First-principles data

r2SCAN on r2SCAN+rVV10 geometries run on 2H-WSe2 (space group P63/mmc) with Zr replacing 4.17% of the W atoms (6.7×10²⁰ cm⁻³), bulk layered structure, periodically repeated neutral impurities, r2SCAN+rVV10 lattice of the pure host, spin-orbit coupling not included (remark: not checked against measurements) finished: shift of the lowest VBM sublevel (doped − undoped) = -0.564 eV, spectral weight (SW) of the lowest of the levels split from the top of the valence band = 11 %, shift of the second-lowest VBM sublevel (doped − undoped) = 0.127 eV, spectral weight carried by the second-lowest component of the split valence band maximum = 87 %
r2SCAN run on one fluorine atom introduced into the amorphous Ru37Ta37N26 structure, in one cell, at the most stable site, with nearby atoms Ta 2.11, Ta 2.20, Ta 2.23, N 2.31, Ta 2.69 Å away (remark: a learned potential made the glass) finished: lowest of the three F vibrational frequencies with host atoms fixed = 306 1/cm, F vibrational frequency (host atoms fixed, middle of three modes) = 330 1/cm, F vib. freq. (highest of 3, fixed host) = 488 1/cm
r2SCAN+rVV10 run on bare Ir(111), band of the symmetric C-H stretch of CH3 bonded to Pt (2 modes per cell) at the reacting site after the step Pt(MeCp)Me3 → Pt(MeCp)Me2* + Me*, 1.0 nm² cell (remark: such values missed their lab check in r2SCAN+rVV10; other bonds also changed, which the equation doesn't show; the product may have lower forms) finished: ω_harm (intensity-weighted mean) = 2995 1/cm, anharmonicity-corrected wavenumber (Morse model) = 2863 1/cm, harmonic frequency with H replaced by D = 2140 1/cm
r2SCAN with half a core hole run on a-InGaZnO (In:Ga:Zn = 2:1:2), O atom (neighbours Ga at 1.93 Å (which has 5 O), Zn at 2.00 Å (4 O), In at 2.10 Å (5 O)), sample 7, generated by quenching, no defect introduced, smeared by 1 eV, energy axis anchored to the peak position measured for ZnO (remark: not checked against measurements; a learned potential made the glass) finished: O K-edge absorption cross section at the 1st of 3 peaks = 0.95 Mb, O K-edge XAS peak cross-section (peak 2 of 3) = 0.95 Mb, O K-edge XAS peak height (absolute cross section, 3rd of 3 peaks) = 0.74 Mb
LAK ΔSCF on r2SCAN geometries run on a-InZnO (In:Zn = 5:1), O atom (of a hydroxyl; neighbours Zn at 2.01 Å (which has 4 O), In at 2.17 Å (5 O); H at 0.968 Å; 0.97 Å from the defect) at interstitial H (charge +1; as a hydroxyl; nearest metals Zn at 2.4 Å, In at 2.7 Å, In at 2.8 Å, In at 3.0 Å and In at 3.5 Å) (remark: a learned potential made the glass; without the cell's charged background, about 0.2 eV higher per unit of positive charge) finished: O 1s core-level binding energy shift relative to the O average in the defect-free film = 1.38 eV
r2SCAN run on carborundum (P63mc, no. 186), hexagonal wurtzite, shear plane (0001), shear direction [2-1-10], cell otherwise free to deform finished: energy increase ΔE relative to the unsheared crystal at 21% shear strain = 220.4 meV/atom, energy increase ΔE relative to the unsheared crystal at 24.5% shear strain = 292.6 meV/atom, energy increase ΔE relative to the unsheared crystal at 28% shear strain = 371.0 meV/atom, energy increase ΔE relative to the unsheared crystal at 31.5% shear strain = 453.8 meV/atom, energy increase ΔE relative to the unsheared crystal at 35% shear strain = 537.8 meV/atom, energy increase ΔE relative to the unsheared crystal at 38.5% shear strain = 619.6 meV/atom
DD-r2SCAN run on β-Ga2O3 (C2/m), Os on Ga's site, on the Ga site with 6 O neighbours at a mean 2.00 Å, net spin 2 μB at charge +1 and 1 μB at charge 0 (remark: the host also self-traps holes; such values missed their lab check) finished: vertical luminescence energy for valence-band hole capture, initial defect charge 0 = 3.19 eV, E_abs for hole photoemission to the valence band from q = +1 (vertical) = 4.92 eV
r2SCAN run on NbB2 (P6/mmm), Zn migration by the vacancy mechanism, on Nb's site, paired with a vacancy of Nb finished: q_Bader(Zn) at the transition state = 0.60 e, m_Zn at the TS = 0.06 μ_B, relaxation volume at the saddle point = 1.9 Å³, shortest Zn–B separation in the transition-state geometry = 2.20 Å, shortest Zn–Nb separation in the transition-state geometry = 2.54 Å